{"compound": "bare W(110)", "system": "MoO2Cl2 adsorbed on a full inhibitor layer of 3-hexyne (bound by hexyne → C6H9* + ½ H2; 3.4 per nm²), less one molecule per cell,, 1.48 nm² cell", "method": "rev-vdW-DF2//r2SCAN+rVV10", "remark": "not checked against measurements", "energy of molecular adsorption, with negative values meaning bound [eV]": -4.27}
{"compound": "amorphous SiO2 with 4.1 OH per nm²", "system": "Mo(CO)6 adsorbed on a full inhibitor layer of (dimethylamino)trimethylsilane (bound by SiMe3(NMe2) + H* → SiC3H9* + C2H7N; 2.8 per nm²), less one molecule per cell,, 1.45 nm² cell", "method": "HSE06-D3(BJ)//r2SCAN+rVV10", "remark": "not checked against measurements; one patch of a glass that a learned potential made; the slab has a lower form", "energy of molecular adsorption, with negative values meaning bound [eV]": -0.69}